DFT results

## AgCu in P4/nmm, on the lattice of RhCu
MS0 results
remark: doubtful
mean Fermi velocity: 10.32 10⁵ m/s